Calculated properties

[r2SCAN] BaSi₂B₂O₈ (space group Pnma) (remark: without LO-TO splitting): maximum zone-center phonon frequency (no LO-TO splitting) = 1164 cm-1
[r2SCAN] Y3GaO6 (space group Cmc21) (remark: without LO-TO splitting): maximum zone-center phonon frequency (no LO-TO splitting) = 676 cm-1
[r2SCAN] orthorhombic BiVO₄ (remark: without LO-TO splitting): maximum zone-center phonon frequency (no LO-TO splitting) = 897 cm-1 [experiment: BiVO4 (C2/c): highest zone-centre phonon = 820 cm⁻¹ (powder, symmetric V-O stretching, Raman-active modes only, Raman spectroscopy)]
[r2SCAN] La₃(TeO₆)(BO₃) (space group P6₃) (remark: without LO-TO splitting): maximum zone-center phonon frequency (no LO-TO splitting) = 1303 cm-1